We ran r2SCAN+rVV10 on Pd₂AuGa (P4/mmm) and found that its computed energy band gap is 0.0 eV.